When rhombohedral perovskite LaAlO₃ is calculated with PET-OMAD-S (machine-learned potential), the energy difference ΔE with respect to the I4/mcm phase is -0.22 meV/atom.
When hexagonal YAlO₃ is calculated with MACE-MPA-0 (machine-learned potential), the energy difference ΔE with respect to the I4/mcm phase is 28.67 meV/atom.